First-principles data

crystal & symmetry & case & method & remark & result \\
\hline
BaIrPdIn2 & P4/nmm & (100) surface, 7.0 Å film & LDA & - & DOS near EF (about ±0.2 eV) 0.658 states/eV per atom \\
Pd2ZnIn2 & - & (100) film, about 10 Å thick (on the ordered crystal's own axes), with Mg for the outermost In & r²SCAN & - & DOS near EF (about ±0.2 eV) 0.307 states/eV per atom \\
TaPd6Cu5 & Cmmm & (010) surface, 17.6 Å film & vdW-DF3-opt1 & - & DOS near EF (about ±0.2 eV) 0.322 states/eV per atom \\
Ca-Sn-Bi compound CaSn₂Bi₂ & R3̄m, No. 166 & - & r²SCAN & - & DOS near EF (about ±0.2 eV) 0.067 states/eV per atom \\
Ni & - & (110) slab, 6.1 Å film & GGA-PBEsol & - & DOS near EF (about ±0.2 eV) 1.760 states/eV per atom; spin polarisation in the vicinity of the Fermi level -79.64 %; max. atomic spin moment ms 0.745 Bohr magnetons \\
Mg-Pd-Cu compound MgPd₃Cu₂ & - & (101̄0)-oriented slab, about 7 Å thick ({211} on the underlying cubic axes) & GGA-PBEsol & - & DOS near EF (about ±0.2 eV) 0.313 states/eV per atom \\
Fe-Pt-Ni compound Fe₄PtNi & Pmmm, No. 47 & (110) slab, 4.2 Å film & LDA & - & DOS near EF (about ±0.2 eV) 1.167 states/eV per atom; max. atomic spin moment ms 2.877 Bohr magnetons \\
palladium tin phosphide (Pd₇SnP₂) & Fmmm, No. 69 & (110) slab, 4.0 Å film & GGA-PBEsol & doubtful & DOS near EF (about ±0.2 eV) 0.463 states/eV per atom \\
La-Ir-Au-Al compound LaIrAuAl₅ & Imm2, No. 44 & (010) slab, 11.0 Å film & r²SCAN & - & DOS near EF (about ±0.2 eV) 0.383 states/eV per atom \\
Rh-Pt-Cu compound RhPt₂Cu₈ & C2/m, No. 12 & (001) slab, 11.1 Å film & HSE & - & DOS near EF (about ±0.2 eV) 0.227 states/eV per atom \\
Au-Cu-In compound Au₄Cu₄In & I4/m, No. 87 & (100) slab, 16.1 Å film & HSE & doubtful & DOS near EF (about ±0.2 eV) 0.276 states/eV per atom \\
Pd-Cu compound PdCu₅ & Cmmm, No. 65 & - & GGA-PBEsol & - & DOS near EF (about ±0.2 eV) 0.311 states/eV per atom \\
Pd-In compound Pd₂In & C2/m, No. 12 & - & r²SCAN & - & DOS near EF (about ±0.2 eV) 0.276 states/eV per atom \\
Ce-Rh-Sn compound CeRh₂Sn₂ & P4/nmm, No. 129 & - & r²SCAN+SOC & - & DOS near EF (about ±0.2 eV) 0.728 states/eV per atom; max. atomic spin moment ms 0.922 Bohr magnetons; maximum absolute m_orb over all atomic sites 0.203 Bohr magnetons \\
V-W-Ru compound V₅WRu₄ & P4/mmm, No. 123 & (110) slab, 8.5 Å film & r²SCAN & - & DOS near EF (about ±0.2 eV) 0.930 states/eV per atom \\
molybdenum carbide (Mo₂C) & P3̄1m, No. 162 & (101̄0) slab, 18.0 Å film & vdW-DF-cx & - & DOS near EF (about ±0.2 eV) 0.746 states/eV per atom \\
MnAsS4 & C2/m & sheet, 1 layer & HSEsol & - & DOS near EF (about ±0.2 eV) 0.142 states/eV per atom; spin polarisation in the vicinity of the Fermi level -8.48 %; max. atomic spin moment ms 3.133 Bohr magnetons \\
Ti3WNi2 & P4/mmm & - & r²SCAN & - & DOS near EF (about ±0.2 eV) 1.078 states/eV per atom \\
Sc-Ni-Al compound ScNiAl₂ & - & (001)-oriented slab, about 13 Å thick & LDA & doubtful: the average over energy may be far from the value at the Fermi level itself, and can even change the other way & DOS near EF (about ±0.2 eV) 0.585 states/eV per atom \\
NbNiTe5 & Cmcm & sheet, 2 layers & BEEF-vdW & doubtful & DOS near EF (about ±0.2 eV) 0.284 states/eV per atom \\
yttrium tin nitride (Y₂SnN) & P6₃/mmc, No. 194 & - & r²SCAN+SOC & - & DOS near EF (about ±0.2 eV) 0.297 states/eV per atom \\
strontium zinc aluminum silicide (SrZn₂AlSi) & I4mm, No. 107 & (100) slab, 10.6 Å film & HSE12s & - & DOS near EF (about ±0.2 eV) 0.246 states/eV per atom \\
V3PtN & C2/m & (100) surface, 17.6 Å film & HSE03 & - & DOS near EF (about ±0.2 eV) 0.618 states/eV per atom \\
Mn-Fe-Pt-Pd compound MnFe₃PtPd & Pmm2, No. 25 & (110) slab, 4.3 Å film & GGA-PBEsol & - & DOS near EF (about ±0.2 eV) 0.981 states/eV per atom; spin polarisation in the vicinity of the Fermi level -52.30 %; max. atomic spin moment ms 3.757 Bohr magnetons \\
Co-Ga compound Co₃Ga & I4/mmm, No. 139 & - & MGGAC & - & DOS near EF (about ±0.2 eV) 0.534 states/eV per atom; average Fermi velocity 3.580 10⁵ m/s; spin polarisation in the vicinity of the Fermi level -34.98 %; max. atomic spin moment ms 1.663 Bohr magnetons \\
calcium platinum aluminum germanide (CaPt₂AlGe) & P4/nmm, No. 129 & (100) slab, 6.1 Å film & rMS-RPBEl & doubtful & DOS near EF (about ±0.2 eV) 0.430 states/eV per atom \\
Sr-Co-Ni compound SrCoNi₂ & R3̄m, No. 166 & (112̄0) slab, 4.0 Å film & GGA-PBEsol & - & DOS near EF (about ±0.2 eV) 1.658 states/eV per atom; spin polarisation in the vicinity of the Fermi level -74.80 %; max. atomic spin moment ms 1.771 Bohr magnetons \\
Pt4NiAg & P4/mmm & (110) surface, 3.9 Å film & HSE & - & DOS near EF (about ±0.2 eV) 0.425 states/eV per atom; spin polarisation in the vicinity of the Fermi level 5.44 %; max. atomic spin moment ms 1.472 Bohr magnetons \\
YPdNiIn & - & (110) film, about 9 Å thick, with Sn for the outermost In & r²SCAN & - & DOS near EF (about ±0.2 eV) 0.581 states/eV per atom \\
Ni-Zn-Al compound NiZn₂Al₆ & P6̄2m, No. 189 & (101̄0) slab, 6.0 Å film & GGA-PBEsol & - & DOS near EF (about ±0.2 eV) 0.394 states/eV per atom \\
BiC₃Ti₄ & R3̄m, No. 166 & (112̄0) slab, 4.7 Å film & r²SCAN+SOC & - & DOS near EF (about ±0.2 eV) 0.535 states/eV per atom \\
Hf-Ta-Mo compound HfTa₅Mo₄ & P4/mmm, No. 123 & (110) slab, 4.5 Å film & HSE12 & doubtful & DOS near EF (about ±0.2 eV) 0.789 states/eV per atom \\